At the LDA level, ZrTiNi2Si4 in No. 6 ((010)-plane biaxial strain: +3%) shows a density of states within about 0.2 eV of the Fermi energy of 0.353 states/eV per atom, an E_strained − E_unstrained of 17.39 meV/atom and a ⟨σ∥⟩ (tension positive) of 6.736 GPa.